Calculated properties

## MgZn5Te6 (P3m1)
DFT-r2SCAN results
calculated max. energy gap near EF: 1.839 eV
calculated highest occupied to lowest unoccupied eigenvalue gap: 1.839 eV